r2SCAN run on Ta2Mo4RuIr intermetallic (space group #47) finished: V/N = 15.8 Å^3/atom
r2SCAN run on HfZr2Ti4N7 (space group R3m), B substituting for N (site 7 of 7), 4.76% B finished: density of states within about 0.4 eV of the Fermi energy = 0.361 states/eV per atom